Simulation summary

- W5Si3 (space group I4/mcm), W5Si3-type structure, in shear on (110) along [1-11], other stresses relaxed: DFT-r2SCAN effective elastic constant of the slowest sound wave at shear strain γ = 21% 25.5 GPa
- hexagonal CdSe (space group P6₃mc, no. 186), wurtzite, (101̄0)[1̄21̄0] shear, all other stress components relaxed: DFT-r2SCAN effective elastic constant of the slowest sound wave at shear strain γ = 24.5% 3.1 GPa